- ordered NbTe₀.₅Se₂.₅ (Pm): r2SCAN+D3(BJ) N(E) within ~0.4 eV of EF 0.336 states/eV per atom
- (100)-oriented Ga1 Rh1 V2 surface (I4/mmm), film 4.1 angstroms in thickness: DFT-PBEsol surface energy 2.2 J/m^2